Hg$_4$CuZr$_5$ (P4/m), spin polarisation off by r2SCAN => volume per atom 20.4 Å³/atom
Ti$_9$Ta$_3$Sn$_3$C$_8$Bi$_3$ (Pm) by r2SCAN => volume per atom 15.5 Å³/atom